Q: What does PBE give for Pb2HfTiO6 in P4/mmm (remark: doubtful: it includes the strain energy of another functional's geometry)?
A: The formation energy is -2.43 eV per atom.

Task: estimate the r²SCAN+rVV10 result for TaSTe in P$\bar{6}$m2 (remark: doubtful: it includes the strain energy of another functional's geometry).
Answer: formation energy -0.74 eV per atom

Task: estimate the PBE+D4 result for Ga$_{3}$Au in P6$_{3}$/mmc (remark: doubtful: it includes the strain energy of another functional's geometry).
Answer: formation energy -0.03 eV per atom

Task: estimate the PBE result for Ga3B2P5 in R3m.
Answer: formation energy -0.17 eV per atom

Task: estimate the WC result for Sn$_{2}$BiLiO$_{6}$ in P4/mmm (remark: doubtful: it includes the strain energy of another functional's geometry).
Answer: formation energy -1.38 eV per atom

Q: What does SevenNet-0 (machine-learned potential) give for Cr$_{2}$InCuSe$_{6}$ in R3 (remark: doubtful: it relaxed to a cell whose proportions differ from the given one's by over 8%)?
A: The formation energy is -0.41 eV per atom.

Task: estimate the PBE result for SnAg$_{6}$Ge in Pmm2.
Answer: formation energy 0.03 eV per atom

Task: estimate the PBE result for a sheet of VPS4 (remark: doubtful: it includes the strain energy of another functional's geometry).
Answer: formation energy -0.46 eV per atom

Task: estimate the r²SCAN result for ScYO$_{3}$ in P6$_{3}$/mmc.
Answer: formation energy -3.88 eV per atom

Q: What does PBE give for tetragonal BaHfFe2Si2 in P4mm, tetragonal?
A: The formation energy is -0.36 eV per atom.

Q: What does SevenNet-l3i5 (machine-learned potential) give for CoNi2RhAl4 in Pmmm?
A: The formation energy is -0.76 eV per atom.

Task: estimate the rev-vdW-DF2 result for SnSiTe in P4/nmm.
Answer: formation energy 0.21 eV per atom

Task: estimate the PBEsol+D3(BJ) result for Hg$_{2}$PI in P3m1.
Answer: formation energy -0.12 eV per atom

Task: estimate the SevenNet-0 (machine-learned potential) result for PdCdO$_{2}$ in Pmna.
Answer: formation energy -0.73 eV per atom

Q: What does PBE give for Ti$_{2}$SrBaO$_{6}$ in Amm2?
A: The formation energy is -3.09 eV per atom.

Q: What does LDA give for Sn$_{2}$Cu$_{2}$AgPd$_{3}$ in Pm (remark: doubtful: it includes the strain energy of another functional's geometry)?
A: The formation energy is -0.23 eV per atom.

Q: What does PET-OMat-S (machine-learned potential) give for CuCdB$_{4}$H$_{16}$ in Cmm2?
A: The formation energy is 0.03 eV per atom.

Task: estimate the PET-OMat-S (machine-learned potential) result for Pd$_{4}$GeSi$_{3}$ in R3.
Answer: formation energy -0.36 eV per atom

Q: What does PBEsol give for a 2D sheet of GeSc$_{2}$SeTe$_{3}$?
A: The formation energy is -0.96 eV per atom.

Q: What does PBE give for HfSiO4 in P63mc?
A: The formation energy is -3.09 eV per atom.
Experimentally, HfSiO4 (hafnon (zircon structure), I41/amd) has a formation enthalpy of -2050.6 kJ/mol (298 K, drop solution calorimetry).

Q: What does PBE give for Ru$_{3}$TaNb$_{2}$ in P4/mmm?
A: The formation energy is -0.24 eV per atom.

Q: What does r²SCAN+rVV10 give for VFeS$_{2}$Se$_{2}$ in P$\bar{6}$m2 (remark: doubtful: it includes the strain energy of another functional's geometry)?
A: The formation energy is -0.56 eV per atom.

Task: estimate the PBEsol result for Hg$_{5}$MgS$_{3}$Se$_{3}$ in Pm.
Answer: formation energy -0.36 eV per atom

Task: estimate the PET-OMat-S (machine-learned potential) result for Ni$_{4}$Hf$_{3}$ in R$\bar{3}$.
Answer: formation energy -0.50 eV per atom